Simulation summary

P in place of one Al atom in the top plane of the Al-terminated Al3Ta(110) surface by BEEF-vdW on rescaled rev-vdW-DF2 geometries (remark: the same calculation in rev-vdW-DF2 missed its lab check on pure metals) => substitution energy of P for Al (P referenced to gas-phase PH3 minus 3/2 H2, Al to solid Al) -0.40 eV, segregation energy ΔE_seg referenced to a like site 5.3 Å beneath the surface (negative values favour this site) -1.04 eV
one F atom filling a single Mo vacancy 5.0 Å beneath the Si-terminated (112) facet of tetragonal-phase MoSi2, F moves off-site on relaxation by BEEF-vdW on rescaled rev-vdW-DF2 geometries (remark: the same calculation in rev-vdW-DF2 missed its lab check on pure metals) => F_Mo defect formation energy with chemical potentials fixed by gas-phase HF minus ½ H2 for F and the elemental solid for Mo 4.56 eV
As in place of one W atom in the top plane of the W(100) surface by r2SCAN+rVV10 on rescaled rev-vdW-DF2 geometries (remark: the same calculation in rev-vdW-DF2 missed its lab check on pure metals; metastable, as the impurity lies lower away from the site) => substitution energy of As for W (As referenced to gas-phase AsH3 minus 3/2 H2, W to solid W) -2.61 eV, segregation energy ΔE_seg referenced to a like site 4.6 Å beneath the surface (negative values favour this site) -4.23 eV
Ru_Ti defect 1.0 Å beneath the Si-terminated (111) surface of C54-TiSi2, axes chosen so that a < b < c by BEEF-vdW on rescaled rev-vdW-DF2 geometries (remark: the same calculation in rev-vdW-DF2 missed its lab check on pure metals; the clean surface is partly reconstructed) => E_sub (Ru replacing Ti, solid Ru and Ti as references) -0.16 eV, segregation energy ΔE_seg referenced to a like site 4.7 Å beneath the surface (negative values favour this site) -0.75 eV
Ti in place of one Sc atom in the top plane of the Sc-terminated ScSi(010) surface, axes c < a < b by rev-vdW-DF2 (remark: this method missed its lab check on pure metals) => E_sub (Ti replacing Sc, solid Ti and Sc as references) 0.79 eV, segregation energy ΔE_seg referenced to a like site 4.8 Å beneath the surface (negative values favour this site) 0.34 eV
single As-for-Si substitution in the top atomic layer of the Si-terminated (112) facet of tetragonal-phase WSi2 by BEEF-vdW on rescaled rev-vdW-DF2 geometries (remark: the same calculation in rev-vdW-DF2 missed its lab check on pure metals) => substitution energy of As for Si (As referenced to gas-phase AsH3 minus 3/2 H2, Si to solid Si) -1.31 eV, segregation energy ΔE_seg referenced to a like site 4.4 Å beneath the surface (negative values favour this site) -1.43 eV
one Ge atom replacing one Si atom 3.2 Å under the Si-terminated (110) face of Mo3Si by r2SCAN+rVV10 on rescaled rev-vdW-DF2 geometries (remark: the same calculation in rev-vdW-DF2 missed its lab check on pure metals) => E_sub (Ge replacing Si, solid Ge and Si as references) 0.63 eV
one S dopant at a first-layer Al lattice site of the Al(111) slab, S moves off-site on relaxation by rev-vdW-DF2 (remark: this method missed its lab check on pure metals; metastable, as the impurity lies lower away from the site) => substitution energy of S for Al (S referenced to gas-phase H2S minus H2, Al to solid Al) -1.15 eV, segregation energy ΔE_seg referenced to a like site 4.7 Å beneath the surface (negative values favour this site) -1.29 eV
substitutional Br at a site 1.8 Å below the Ir(100) surface, Br moves off-site on relaxation by rev-vdW-DF2 (remark: this method missed its lab check on pure metals; the real surface reconstructs, unlike this one; metastable, as the impurity lies over 1 eV lower away from the site) => Br_Ir defect formation energy with chemical potentials fixed by gas-phase HBr minus ½ H2 for Br and the elemental solid for Ir 3.91 eV, segregation energy ΔE_seg referenced to a like site 3.8 Å beneath the surface (negative values favour this site) -0.77 eV
single Al antisite atom on the Ti sublattice, 4.0 Å beneath the Al-terminated (110) surface of Al3Ti by r2SCAN+rVV10 on rescaled rev-vdW-DF2 geometries (remark: the same calculation in rev-vdW-DF2 missed its lab check on pure metals) => E_sub (Al replacing Ti, solid Al and Ti as references) 1.84 eV
Ga replacing one Ni atom at a depth of 0.7 Å in Ni-terminated δ-Ni2Si(100), Ga relaxes to an off-site position, axes chosen so that b < a < c by rev-vdW-DF2 (remark: this method missed its lab check on pure metals; the clean slab may be magnetic) => energy to replace one nickel atom with gallium, referred to gaseous GaH3 less 3/2 H2 and to ferromagnetic solid nickel -1.53 eV
Al/Rh-terminated RhAl(110) with one outermost Al atom replaced by Mo by BEEF-vdW on rescaled rev-vdW-DF2 geometries (remark: the same calculation in rev-vdW-DF2 missed its lab check on pure metals) => E_sub (Mo replacing Al, solid Mo and Al as references) 2.94 eV, segregation energy ΔE_seg referenced to a like site 4.3 Å beneath the surface (negative values favour this site) -0.53 eV